At the HSE03 level, In3As2 (P-3m1, trigonal) shows a lowest optical phonon at the zone centre (negative if imaginary) of 59.50 cm⁻¹.
According to SevenNet-0 (machine-learned potential), HgZn4Te5 (I-4m2) (at 4 GPa) has a lowest optical phonon at the zone centre (negative if imaginary) of 21.25 cm⁻¹.
At the EAM (force field) level, Pt5Cu4 (I4/mmm) shows a lowest optical phonon at the zone centre (negative if imaginary) of 92.19 cm⁻¹.
At the MACE-MPA-0 (machine-learned potential) level, MoNi2Ru (P4/mmm, tetragonal) shows a lowest optical phonon at the zone centre (negative if imaginary) of 110.0 cm⁻¹.
At the rVV10 level, Ta2Se (P4/nmm, tetragonal) (biaxially strained by +3% in the (001) plane) shows a lowest optical phonon at the zone centre (negative if imaginary) of 44.08 cm⁻¹.
At the PBEsol level, Cd3S2Se (Imm2, orthorhombic) shows a lowest optical phonon at the zone centre (negative if imaginary) of 44.57 cm⁻¹, a mean lattice thermal conductivity at 300 K of 9.514 W/(m K) and a mean lattice thermal conductivity at 300 K with a single isotope of each element of 9.811 W/(m K).
According to LDA, CaZn2GeSi (I-4m2, tetragonal) has a lowest optical phonon at the zone centre (negative if imaginary) of -44.26 cm⁻¹.
At the r²SCAN level, W10AgAu (C2/m, monoclinic) (using the Ta10AgAu cell parameters) shows a lowest optical phonon at the zone centre (negative if imaginary) of 40.17 cm⁻¹.
According to PBEsol, B3P2Sb (P3m1) has a lowest optical phonon at the zone centre (negative if imaginary) of 122.3 cm⁻¹, a mean lattice thermal conductivity at 300 K of 146.7 W/(m K), a lattice thermal conductivity across the c axis at 300 K of 180.5 W/(m K), a lattice thermal conductivity along the c axis at 300 K of 79.06 W/(m K) and a mean lattice thermal conductivity at 300 K with a single isotope of each element of 168.4 W/(m K).
At the PET-OMat-S (machine-learned potential) level, Mg3Sc4Ta (P4/mmm, tetragonal) shows a lowest optical phonon at the zone centre (negative if imaginary) of 55.95 cm⁻¹.
At the r²SCAN level, NbInPb (Cmcm, orthorhombic) (using the NbInSn cell parameters) shows a lowest optical phonon at the zone centre (negative if imaginary) of 54.13 cm⁻¹.
At the MACE-MPA-0+D3(BJ) (machine-learned potential) level, N (C2221) (at 3 GPa) shows a lowest optical phonon at the zone centre (negative if imaginary) of 92.74 cm⁻¹.
At the PET-OMat-S (machine-learned potential) level, tetragonal VIr shows a lowest optical phonon at the zone centre (negative if imaginary) of 162.2 cm⁻¹.
According to PBEsol, AgScMnCl6 (P312, trigonal) (using the KScMnCl6 cell parameters) has a lowest optical phonon at the zone centre (negative if imaginary) of -62.59 cm⁻¹.
At the PET-OMat-S (machine-learned potential) level, CaRh3Sn2 (P6mm, hexagonal) shows a lowest optical phonon at the zone centre (negative if imaginary) of 61.55 cm⁻¹.
At the PBEsol level, MoAg2Cu (I4/mmm) shows a lowest optical phonon at the zone centre (negative if imaginary) of 136.4 cm⁻¹.
According to r²SCAN, Hf3CO2 (Immm, orthorhombic) (biaxially strained by +2% in the (001) plane) has a lowest optical phonon at the zone centre (negative if imaginary) of 29.16 cm⁻¹.
At the HSE06 level, V5Si (Cmmm, orthorhombic) shows a lowest optical phonon at the zone centre (negative if imaginary) of 152.1 cm⁻¹.
According to PBEsol, ScVN2 (R-3m, rhombohedral) has a lowest optical phonon at the zone centre (negative if imaginary) of 208.4 cm⁻¹.
At the r²SCAN level, BaSrCdAs2 (Cmc21, orthorhombic) shows a lowest optical phonon at the zone centre (negative if imaginary) of 61.53 cm⁻¹.
At the vdW-DF-cx level, PdAlF6 (C2/m, monoclinic) shows a lowest optical phonon at the zone centre (negative if imaginary) of 88.72 cm⁻¹.
At the vdW-DF3-opt1 level, Ti3InN (Pm-3m) (+1% biaxial strain in the (001) plane) shows a lowest optical phonon at the zone centre (negative if imaginary) of 161.5 cm⁻¹.
At the rVV10 level, ordered AlSe0.5S0.5 (P3m1, trigonal) (using the Ga2SeS cell parameters) shows a lowest optical phonon at the zone centre (negative if imaginary) of 27.65 cm⁻¹.
According to PET-OMat-S (machine-learned potential), TaCu2 (I4/mmm) has a lowest optical phonon at the zone centre (negative if imaginary) of 131.6 cm⁻¹.